DFT results

amorphous oxide of In and Ga in the atomic ratio 1:5, Ga atom (bonded to 4 O; to 5 O without the defect; 2.26 Å from the defect) at an O vacancy holding two H (charge +2; as one H on metal and a hydroxyl; the missing O was bonded to 3 Ga; nearest metals Ga at 1.9 Å, Ga at 2.2 Å, Ga at 2.3 Å, In at 3.5 Å and Ga at 3.7 Å) by r2SCAN meta-GGA (remark: not checked against measurements; a learned potential made the glass; without the cell's charged background, about 0.2 eV higher per unit of positive charge; with the core hole its sign may differ) → ΔE_B(Ga 1s, initial state) with respect to the pristine-film Ga average 0.46 eV, Ga 1s binding energy shift without final-state effects, relative to the same atom in the absence of the defect 0.41 eV